When tetragonal barium tungstate (started as C2/c) is calculated with Hartree-Fock (remark: doubtful: it includes the strain energy of another functional's geometry), the total-energy difference E − E_I41/a is -0.190 meV per atom.
When lead tungstate (PbWO4) in Cmcm is calculated with r2SCAN+rVV10 (remark: doubtful: it includes the strain energy of another functional's geometry), the total-energy difference E − E_I41/a is 37.93 meV per atom.